crystal, space group, case, method, remark, result
Zn₃Ir₂Ca₃, No. 63, "(001) surface plane, 7.4 Å thick", r²SCAN, -, "near-Fermi-level density of states (DOS, window half-width ≈ 0.2 eV) 0.164 states/eV per atom"
CrCoP₂, No. 11, "(010) surface plane, 6.1 Å thick", HSE06, -, "near-Fermi-level density of states (DOS, window half-width ≈ 0.2 eV) 0.201 states/eV per atom; spin polarization near E_F 42.39 %; highest spin magnetic moment among all atomic sites 2.802 μB"
Cu₂PdSc₈, No. 12, "(110) surface plane, 4.5 Å thick", HSE06, -, "near-Fermi-level density of states (DOS, window half-width ≈ 0.2 eV) 1.003 states/eV per atom"
Fe3Pt2Pd, -, "(101) film, about 10 Å thick ({301} on the underlying tetragonal axes)", HSE06, -, "near-Fermi-level density of states (DOS, window half-width ≈ 0.2 eV) 0.382 states/eV per atom; spin polarization near E_F -37.18 %; highest spin magnetic moment among all atomic sites 3.498 μB"
CuPSe, No. 62, "(001) surface plane, 8.0 Å thick", HSE06, -, "near-Fermi-level density of states (DOS, window half-width ≈ 0.2 eV) 0.482 states/eV per atom"
WTa₄C₅, No. 139, -, HSE06, -, "near-Fermi-level density of states (DOS, window half-width ≈ 0.2 eV) 0.308 states/eV per atom"
Co2GaGe, Fm-3m, "(110) surface, 8.1 Å film", LDA, -, "near-Fermi-level density of states (DOS, window half-width ≈ 0.2 eV) 0.627 states/eV per atom; highest spin magnetic moment among all atomic sites 0.000 μB"
ZnLaSi, No. 119, "(100) surface plane, 6.3 Å thick", HISS+SOC, -, "near-Fermi-level density of states (DOS, window half-width ≈ 0.2 eV) 0.616 states/eV per atom"
AgPd₆Mn₂, No. 12, "(001) surface plane, 7.8 Å thick", HSE03, not the ground state, "near-Fermi-level density of states (DOS, window half-width ≈ 0.2 eV) 0.382 states/eV per atom; spin polarization near E_F -21.08 %; highest spin magnetic moment among all atomic sites 4.502 μB"
PtMg₂Sr, No. 63, "(001) surface plane, 16.2 Å thick", r²SCAN, -, "near-Fermi-level density of states (DOS, window half-width ≈ 0.2 eV) 0.522 states/eV per atom"
TaAu, P4/mmm, "(110) surface, 12.2 Å film", LDA, -, "near-Fermi-level density of states (DOS, window half-width ≈ 0.2 eV) 0.908 states/eV per atom"
AgIrLa₂, No. 166, "(112̄0) surface plane, 12.6 Å thick", PBEsol, -, "near-Fermi-level density of states (DOS, window half-width ≈ 0.2 eV) 0.564 states/eV per atom"